DFT results

clean TiN(100), reaction SiMe3(NHSiMe3) → C6H18NSi2* + H* (by C-H scission, with the H going to the surface's N; SiMe3(NHSiMe3) = hexamethyldisilazane), in-plane cell area 1.16 nm², pressure of the gas 10 Pa / transition-state theory on r2SCAN+rVV10 (remark: this method missed its lab check on sticking probabilities; the product can fall back, so it assumes a further step that takes 1 s; with estimated vibrations) / log10 of the net rate per site in s⁻¹, ignoring competing reactions (150 °C) -11.6 / log10 of the net rate per site in s⁻¹, ignoring competing reactions (250 °C) -12.0 / log10 of the net rate per site in s⁻¹, ignoring competing reactions (350 °C) -12.3 / log10 of the net rate per site in s⁻¹, ignoring competing reactions (450 °C) -12.4
amorphous HfO2 film surface with an areal OH density of 6.7/nm², reaction [I]* + HfCl4 → Cl* + [I]HfCl3* at a full inhibitor layer of iodoethane (bound by EtI → C2H5* + I*; 1.7 per nm²), less one molecule per cell,, in-plane cell area 1.19 nm², pressure of the gas 10 Pa / transition-state theory on ωB97M-V//r2SCAN+rVV10 (remark: not checked against measurements; in the adsorbed product the ligand only bridges to the surface; one patch of a glass that a learned potential made; the product can fall back, so it assumes a further step that takes 1 s; with estimated vibrations) / log10 of the net rate per site in s⁻¹, ignoring competing reactions (150 °C) -13.8 / log10 of the net rate per site in s⁻¹, ignoring competing reactions (250 °C) -8.7 / log10 of the net rate per site in s⁻¹, ignoring competing reactions (350 °C) -5.3
amorphous Si3N4 with 4.3 NH2 and 4.3 NH per 100 Å² of surface, reaction N-H* + MoCl5 → N-MoCl4* + HCl at a full inhibitor layer of methanesulfonic acid (bound by MeSO3H + NH2* → CH3SO3* + NH3; 3.4 per nm²), in-plane cell area 1.16 nm², pressure of the gas 10 Pa / transition-state theory on HSE06-D3(BJ)//r2SCAN+rVV10 (remark: not checked against measurements; an unconfirmed saddle; its edge-sharing tetrahedra may be unusually reactive; one patch of a glass that a learned potential made; the slab has a lower form; with estimated vibrations) / log10 of the net rate per site in s⁻¹, ignoring competing reactions (250 °C) -13.4 / log10 of the net rate per site in s⁻¹, ignoring competing reactions (400 °C) -10.9 / log10 of the net rate per site in s⁻¹, ignoring competing reactions (550 °C) -9.3
bare (110) face of molybdenum, reaction Hf(NMe2)4 → C8H23HfN4* + H* (by C-H scission; Hf(NMe2)4 = tetrakis(dimethylamido)hafnium) at a full inhibitor layer of ethanol (bound by EtOH → C2H5O* + ½ H2; 5.9 per nm²), in-plane cell area 1.54 nm², pressure of the gas 10 Pa / transition-state theory on rev-vdW-DF2//r2SCAN+rVV10 (remark: not checked against measurements; an unconfirmed saddle; assumes that the H is carried off; with estimated vibrations) / log10 of the net rate per site in s⁻¹, ignoring competing reactions (150 °C) -19.7 / log10 of the net rate per site in s⁻¹, ignoring competing reactions (250 °C) -17.1 / log10 of the net rate per site in s⁻¹, ignoring competing reactions (350 °C) -15.3
H-passivated Si(100)-2×1 with each dimer atom bonded to one H, reaction Si-H* + MoO2Cl2 → Si-Cl* + MoHO2Cl at a full inhibitor layer of butylphosphonic acid (bound by BuPO3H2 + H* → PC4H10O3* + H2; 5.1 per nm²), in-plane cell area 1.18 nm², pressure of the gas 10 Pa / transition-state theory on optB88-vdW//r2SCAN+rVV10 (remark: not checked against measurements; a higher saddle may lie on the way; from a constrained structure, not a true saddle; the true top may be higher; with estimated vibrations) / log10 of the net rate per site in s⁻¹, ignoring competing reactions (250 °C) -24.0 / log10 of the net rate per site in s⁻¹, ignoring competing reactions (400 °C) -18.7 / log10 of the net rate per site in s⁻¹, ignoring competing reactions (550 °C) -15.3
amorphous SiO2 film surface with an areal OH density of 4.1/nm², reaction O-H* + MoF6 → O-MoF5* + HF at a full inhibitor layer of acetylacetone (enol) (bound by Hacac → C5H7O2* + H*; 0.7 per nm²), in-plane cell area 1.45 nm², pressure of the gas 10 Pa / transition-state theory on optB88-vdW//r2SCAN+rVV10 (remark: not checked against measurements; one patch of a glass that a learned potential made; the slab has a lower form; with estimated vibrations) / log10 of the net rate per site in s⁻¹, ignoring competing reactions (250 °C) -0.6 / log10 of the net rate per site in s⁻¹, ignoring competing reactions (400 °C) -0.3 / log10 of the net rate per site in s⁻¹, ignoring competing reactions (550 °C) 0.0
bare Cu(111), reaction Ru(dmbd)(CO)3 → Ru(dmbd)(CO)2* + CO* (Ru(dmbd)(CO)3 = tricarbonyl(2,3-dimethylbutadiene)ruthenium) at a full inhibitor layer of 3-hexyne (bound by hexyne → C6H9* + ½ H2; 2.7 per nm²), less one molecule per cell,, 1.48 nm² cell, gas at 10 Pa / transition-state theory on rev-vdW-DF2//r2SCAN+rVV10 (remark: not checked against measurements; from a constrained structure, not a true saddle; the inhibitors move aside, over an unknown barrier; the product can fall back, so it assumes a further step that takes 1 s; the top may be a constrained point on the way into the layer; with estimated vibrations) / log10 of the net rate per site in s⁻¹, ignoring competing reactions (150 °C) -15.0 / log10 of the net rate per site in s⁻¹, ignoring competing reactions (250 °C) -15.3 / log10 of the net rate per site in s⁻¹, ignoring competing reactions (350 °C) -15.5
bare (110) face of tungsten, reaction [C6H5N]H* + Mo(NMe2)4 → [C6H5N]Mo(NMe2)3* + HNMe2 (Mo(NMe2)4 = tetrakis(dimethylamido)molybdenum) at a full inhibitor layer of aniline (bound by aniline → C6H6N* + ½ H2; 2.0 per nm²), in-plane cell area 1.48 nm², pressure of the gas 10 Pa / transition-state theory on rev-vdW-DF2//r2SCAN+rVV10 (remark: not checked against measurements; with estimated vibrations) / log10 of the net rate per site in s⁻¹, ignoring competing reactions (150 °C) -9.7 / log10 of the net rate per site in s⁻¹, ignoring competing reactions (250 °C) -9.1 / log10 of the net rate per site in s⁻¹, ignoring competing reactions (350 °C) -8.6
amorphous Al2O3 film surface with an areal OH density of 7.2/nm², reaction O-H* + WF6 → O-WF5* + HF, in-plane cell area 1.11 nm², pressure of the gas 10 Pa / transition-state theory on rev-vdW-DF2//r2SCAN+rVV10 (remark: this method missed its lab check on sticking probabilities; a higher saddle may lie on the way; includes a surface proton's move; one patch of a glass that a learned potential made; other bonds change too; the slab has a lower form) / log10 of the net rate per site in s⁻¹, ignoring competing reactions (150 °C) 3.0 / log10 of the net rate per site in s⁻¹, ignoring competing reactions (250 °C) 3.1 / log10 of the net rate per site in s⁻¹, ignoring competing reactions (350 °C) 2.5 / log10 of the net rate per site in s⁻¹, ignoring competing reactions (450 °C) 2.1
bare (0001) face of ruthenium, reaction Ru(tmm)(CO)3 → Ru(tmm)(CO)2* + CO* (Ru(tmm)(CO)3 = tricarbonyl(trimethylenemethane)ruthenium) at a full inhibitor layer of aniline (bound by aniline → C6H6N* + ½ H2; 1.9 per nm²), less one molecule per cell,, in-plane cell area 1.57 nm², pressure of the gas 10 Pa / transition-state theory on r2SCAN+rVV10 (remark: not checked against measurements; the product can fall back, so it assumes a further step that takes 1 s; with estimated vibrations) / log10 of the net rate per site in s⁻¹, ignoring competing reactions (150 °C) 1.5 / log10 of the net rate per site in s⁻¹, ignoring competing reactions (250 °C) 1.2 / log10 of the net rate per site in s⁻¹, ignoring competing reactions (350 °C) 1.0
amorphous TiO2 film surface with an areal OH density of 4.1/nm², reaction O-H* + MoO2Cl2 → O-MoO2Cl* + HCl at a full inhibitor layer of bis(dimethylamino)dimethylsilane (bound by SiMe2(NMe2)2 + H* → SiC4H12N* + C2H7N; 2.0 per nm²), less one molecule per cell,, in-plane cell area 1.46 nm², pressure of the gas 10 Pa / transition-state theory on r2SCAN+rVV10 (remark: not checked against measurements; one patch of a glass that a learned potential made; with estimated vibrations) / log10 of the net rate per site in s⁻¹, ignoring competing reactions (250 °C) 1.9 / log10 of the net rate per site in s⁻¹, ignoring competing reactions (400 °C) 1.4 / log10 of the net rate per site in s⁻¹, ignoring competing reactions (550 °C) 1.1
amorphous MoO3 slab with a surface OH density of 4.1 per nm², modeling the native oxide on molybdenum, reaction Mo(cht)(CO)3 → Mo(cht)(CO)2* + CO (Mo(cht)(CO)3 = tricarbonyl(cycloheptatriene)molybdenum), in-plane cell area 1.46 nm², pressure of the gas 10 Pa / transition-state theory on optB88-vdW//r2SCAN+rVV10 (remark: r2SCAN+rVV10 missed its lab check on sticking probabilities; an electron probably moves on adsorption; an upper limit; from a constrained structure, not a true saddle; one patch of a glass that a learned potential made; with estimated vibrations) / log10 of the net rate per site in s⁻¹, ignoring competing reactions (150 °C) 2.4 / log10 of the net rate per site in s⁻¹, ignoring competing reactions (250 °C) 2.8 / log10 of the net rate per site in s⁻¹, ignoring competing reactions (350 °C) 2.5 / log10 of the net rate per site in s⁻¹, ignoring competing reactions (450 °C) 2.3